First-principles data

With DFT-r2SCAN, we obtain for a Si vacancy near the interface of SiO2 on Si(111) (0.9 Å into the Si from interface 1, at a site bonded to 1 O + 3 Si) (remark: one site in one model; includes a wider rearrangement of the stack; the carrier is trapped on other atoms nearby; its rebonding leaves an atom further out short of a bond; a broken-symmetry spin state; the same calculation in HSE06 missed its lab check) a transition level above valence band of Si (0/-1) of 0.66 eV.